GeSi4 in No. 166, +0.75% uniaxial strain along [1-100]; Tersoff (force field); ΔE vs. the undeformed cell: 0.525 meV/atom; uniaxial stress (tension positive): 1.077 GPa
AuSi2N3 in No. 36, +2.4% biaxial strain in the (100) plane, other dimensions held; PET-OMat-S+D3(BJ) (machine-learned potential); ΔE vs. the undeformed cell: 16.88 meV/atom; average in-plane stress (tensile positive): 9.781 GPa